Calculated properties

formula & space group & case & method & remark & result \\
\hline
Pt$_3$Ni$_2$In & #123 & - & PBEsol+DMFT & - & maximum PM-phase persistent d-shell moment 0.458 μB; maximum instantaneous local moment of a d shell 1.067 μB; quasiparticle mass renormalisation 1.949 \\
Rh$_5$Co & #123 & under 1.5 GPa & PBEsol+DMFT & - & maximum PM-phase persistent d-shell moment 0.892 μB; maximum instantaneous local moment of a d shell 1.719 μB; quasiparticle mass renormalisation 1.610 \\
CaMnSi$_2$O$_6$ & #148 & - & PBEsol+DMFT & - & maximum PM-phase persistent d-shell moment 4.872 μB; maximum instantaneous local moment of a d shell 4.885 μB \\
MoPt$_2$ & #71 & uniaxial strain ε = -3% along [010] & PBEsol+DMFT & - & maximum PM-phase persistent d-shell moment 0.106 μB; maximum instantaneous local moment of a d shell 1.787 μB; quasiparticle mass renormalisation 1.080 \\
NiAu$_4$Ag & #123 & - & PBEsol+DMFT & - & maximum PM-phase persistent d-shell moment 0.378 μB; maximum instantaneous local moment of a d shell 1.002 μB; quasiparticle mass renormalisation 1.740 \\
TiSiC$_2$ & #115 & uniaxial strain ε = -1% along [001] & PBEsol+DMFT & - & maximum PM-phase persistent d-shell moment 0.017 μB; maximum instantaneous local moment of a d shell 1.461 μB \\
AlVO4 & Cmcm & - & PBEsol+DMFT & - & maximum PM-phase persistent d-shell moment 0.052 μB; maximum instantaneous local moment of a d shell 1.475 μB \\
cubic perovskite SrFeO$_3$ & #221 & uniaxial strain ε = +1.5% along [001] & PBEsol+DMFT & - & maximum PM-phase persistent d-shell moment 3.711 μB; maximum instantaneous local moment of a d shell 3.878 μB \\
W$_2$IrRh & #139 & - & PBEsol+DMFT & - & maximum PM-phase persistent d-shell moment 0.030 μB; maximum instantaneous local moment of a d shell 1.268 μB; quasiparticle mass renormalisation 1.018 \\
Mn$_2$AgAl$_3$ & #123 & - & PBEsol+DMFT & - & maximum PM-phase persistent d-shell moment 2.117 μB; maximum instantaneous local moment of a d shell 2.666 μB \\
TiO2(B) & C2/m & - & PBEsol+DMFT & - & maximum PM-phase persistent d-shell moment 0.026 μB; maximum instantaneous local moment of a d shell 1.173 μB \\
VRuPt$_2$ & #123 & - & PBEsol+DMFT & - & maximum PM-phase persistent d-shell moment 0.450 μB; maximum instantaneous local moment of a d shell 1.900 μB; quasiparticle mass renormalisation 1.328 \\
MgSc$_2$Co$_2$ & #71 & under 1.5 GPa & PBEsol+DMFT & - & maximum PM-phase persistent d-shell moment 0.124 μB; maximum instantaneous local moment of a d shell 1.386 μB; quasiparticle mass renormalisation 1.245 \\
ZrPd$_2$Cd & #225 & in the ZrPd$_2$In lattice & PBEsol+DMFT & - & maximum PM-phase persistent d-shell moment 0.000 μB; maximum instantaneous local moment of a d shell 0.715 μB; quasiparticle mass renormalisation 1.008 \\
AlB2-type VB$_2$ & - & uniaxial strain ε = +3% along [0001] & PBEsol+DMFT & - & maximum PM-phase persistent d-shell moment 0.155 μB; maximum instantaneous local moment of a d shell 1.774 μB; quasiparticle mass renormalisation 1.212 \\
Ta$_3$Nb$_2$Zn & #123 & - & PBEsol+DMFT & - & maximum PM-phase persistent d-shell moment 0.102 μB; maximum instantaneous local moment of a d shell 1.721 μB; quasiparticle mass renormalisation 1.043 \\
ordered CuS$_{0.5}$Te$_{0.5}$ & #115 & (100) in-plane biaxial strain of +1.6% & PBEsol+DMFT & - & maximum PM-phase persistent d-shell moment 0.014 μB; maximum instantaneous local moment of a d shell 0.425 μB; quasiparticle mass renormalisation 1.010 \\
CoPt & P4/nmm & - & PBEsol+DMFT & - & maximum PM-phase persistent d-shell moment 1.174 μB; maximum instantaneous local moment of a d shell 1.752 μB; quasiparticle mass renormalisation 2.730 \\
TiFe$_2$Ga & #225 & - & PBEsol+DMFT & - & maximum PM-phase persistent d-shell moment 0.441 μB; maximum instantaneous local moment of a d shell 1.752 μB; quasiparticle mass renormalisation 1.560 \\
Co$_2$NiAl$_3$ & #123 & - & PBEsol+DMFT & - & maximum PM-phase persistent d-shell moment 0.216 μB; maximum instantaneous local moment of a d shell 1.323 μB; quasiparticle mass renormalisation 1.402 \\
MnFeB$_2$ & #38 & - & PBEsol+DMFT & - & maximum PM-phase persistent d-shell moment 1.466 μB; maximum instantaneous local moment of a d shell 2.344 μB; quasiparticle mass renormalisation 3.046 \\
CsCuAlF6 & C2 & - & PBEsol+DMFT & - & maximum PM-phase persistent d-shell moment 0.970 μB; maximum instantaneous local moment of a d shell 0.986 μB \\
Sr$_2$MnSnO$_6$ & #87 & in the Sr$_2$TiSnO$_6$ lattice & PBEsol+DMFT & - & maximum PM-phase persistent d-shell moment 3.014 μB; maximum instantaneous local moment of a d shell 3.210 μB \\
Fe$_2$Ga$_2$S$_5$ & #164 & - & PBEsol+DMFT & not the ground state & maximum PM-phase persistent d-shell moment 3.767 μB; maximum instantaneous local moment of a d shell 3.804 μB \\
V$_2$Mo$_3$ & #166 & - & PBEsol+DMFT & - & maximum PM-phase persistent d-shell moment 0.077 μB; maximum instantaneous local moment of a d shell 1.837 μB; quasiparticle mass renormalisation 1.175 \\
body-centered cubic V & - & - & PBEsol+DMFT & - & maximum PM-phase persistent d-shell moment 0.336 μB; maximum instantaneous local moment of a d shell 1.932 μB; quasiparticle mass renormalisation 1.357 \\
Ta$_3$Ru & #225 & - & PBEsol+DMFT & - & maximum PM-phase persistent d-shell moment 0.083 μB; maximum instantaneous local moment of a d shell 1.538 μB; quasiparticle mass renormalisation 1.036 \\
Ru$_2$CuAl$_3$ & #10 & - & PBEsol+DMFT & - & maximum PM-phase persistent d-shell moment 0.058 μB; maximum instantaneous local moment of a d shell 1.351 μB; quasiparticle mass renormalisation 1.079 \\
TiTa$_3$Zr$_2$N$_6$ & #155 & - & PBEsol+DMFT & - & maximum PM-phase persistent d-shell moment 0.240 μB; maximum instantaneous local moment of a d shell 1.464 μB; quasiparticle mass renormalisation 1.114 \\
LiTiPtIn & #216 & - & PBEsol+DMFT & - & maximum PM-phase persistent d-shell moment 0.030 μB; maximum instantaneous local moment of a d shell 1.643 μB \\
YFe$_2$Ga$_2$C & #123 & (001) in-plane biaxial strain of +1.5% & PBEsol+DMFT & - & maximum PM-phase persistent d-shell moment 0.564 μB; maximum instantaneous local moment of a d shell 1.828 μB; quasiparticle mass renormalisation 1.548 \\
HfPd$_2$P$_2$ & #164 & - & PBEsol+DMFT & - & maximum PM-phase persistent d-shell moment 0.030 μB; maximum instantaneous local moment of a d shell 0.801 μB; quasiparticle mass renormalisation 1.030 \\